First-principles data

According to rev-vdW-DF2, MoTeSe [P6<sub>3</sub>mc] has a V/N of 22.9 Å³ per atom.
According to MACE-MPA-0 (machine-learned potential), LaThZn<sub>4</sub> [Pmma] (2 + 2 superlattice) has an E<sub>f</sub> of -0.32 eV per atom.
At the MACE-MPA-0 (machine-learned potential) level, HfTiH<sub>4</sub> [P4/nmm] (2 + 2 superlattice) (remark: doubtful: it relaxed to a cell whose proportions differ from the given one's by over 8%) shows a compression modulus of 168 GPa.
At the WC level, Pb<sub>2</sub>CSi [R3m] shows a density of electronic states g(E) within roughly 0.4 eV on either side of the Fermi level of 0.235 states/eV per atom.
According to DFT-PBE, Ni<sub>4</sub>SiGe<sub>3</sub> [Pm] has a density of electronic states g(E) within roughly 0.4 eV on either side of the Fermi level of 0.326 states/eV per atom.
According to DFT (LDA), a two-dimensional structure of tungsten dioxide (two layers, turned 180°, O over W) has an E<sub>vac</sub> − E<sub>VBM</sub> of 6.53 eV.
According to MACE-MPA-0 (machine-learned potential), MgCdZn2S4 [P3m1] (1 + 1 superlattice) has an E<sub>f</sub> of -0.90 eV per atom.
At the rev-vdW-DF2 level, a two-dimensional structure of GeBiSbS<sub>4</sub> (two layers, parallel, S over Ge) shows an adhesion energy between the two layers of 0.294 J m⁻².
In experiments on Zr (P63/mmc), the density is 6.53 g/cm³ and a = 3.23, c = 5.14 Å (hcp, 298 K). At the DFT-PBE level, hexagonal close-packed zirconium shows a crystallographic density D<sub>x</sub> of 6.470 g/cm3, a ⟨d<sub>NN</sub>⟩ of 3.188 Å, an a-axis lattice constant of 3.234 Å, a c-axis lattice parameter of 5.169 Å and a mean Zr–neighbor distance (12 nearest neighbors) of 3.211 Å.
At the optB88-vdW level, a two-dimensional structure of BiSbSTe<sub>2</sub> (two layers, turned 180°, Te over Sb) shows an E<sub>vac</sub> − E<sub>VBM</sub> of 5.15 eV.
At the PBEsol+D3(BJ)+SOC level, MgHgTe<sub>2</sub> [P3m1] (remark: doubtful: it includes the strain energy of another functional's geometry) shows an E<sub>f</sub> of -0.38 eV per atom.
At the hybrid DFT (HSE06) level, a two-dimensional structure of tungsten diselenide (two layers, turned 180°, Se over a hollow) (remark: doubtful: the step to a band edge, which was taken from another method's bands, may not hold here) shows a calculated smallest direct gap of 2.212 eV.
At the DFT-PBE level, NbMo<sub>3</sub> [P4/mmm] shows an E<sub>f</sub> of -0.08 eV per atom.
According to DFT (r2SCAN), LiBiTe2 [I41/amd] has a m<sub>e</sub>* of 0.06 m_0.
According to PET-OMat-S (machine-learned potential), half-Heusler TiNiGe [F-43m] has a shear modulus (VRH average) of 77.95 GPa, a polycrystalline Young's modulus (Hill) of 198.3 GPa, an elastic stiffness c11 of 237.9 GPa, an elastic stiffness c12 of 98.59 GPa, an elastic stiffness c44 of 84.04 GPa and a highest Gamma-point phonon wavenumber of the calculated cell of 273.8 1/cm.
At the DFT-PBEsol level, TaSnC<sub>2</sub> [P3m1] (2 + 2 superlattice) shows a V/N of 14.8 Å³ per atom.
According to DFT (LDA), SiGeS<sub>4</sub> [Pccm] (1 + 1 superlattice) has a V/N of 23.1 Å³ per atom.
When SrTiO3 (cubic, Pm-3m) is measured, the formation enthalpy is -1670.7 kJ/mol (298 K). At the DFT-PBE level, strontium titanate [P4mm] shows an E<sub>f</sub> of -3.15 eV per atom.
According to DFT-PBEsol, CsGeI<sub>2</sub>Br [Pmmm] has an E<sub>f</sub> of -1.05 eV per atom.
At the DFT-PBE level, Mg<sub>2</sub>TeSe [P4/nmm] (4 + 4 superlattice) shows a V/N of 23.9 Å³ per atom.
At the HSE06@PBE level, MgCdZn2O4 [P4/mmm] (1 + 1 superlattice) shows a calculated bandgap of 1.66 eV.
According to MACE-MPA-0 (machine-learned potential), La<sub>2</sub>Te<sub>2</sub>BrCl [Pmc2<sub>1</sub>] (1 + 1 superlattice) has a Debye temperature (elastic) of 222.6 K.
According to DFT-PBEsol, Re<sub>3</sub>Ir [I4/mmm] has a calculated bandgap of 0.00 eV.
According to DFT-PBEsol, epsilon-Ti2N [P42/mnm] has a calculated bandgap of 0.00 eV.